Computed values

## Ta3Zr2MgC6 (C2/m)
r²SCAN results
magnetic moment per atom: 0.00 μB per atom

## NiSc2Ge6 (Cmce)
r²SCAN results
volume per atom: 17.4 Å³/atom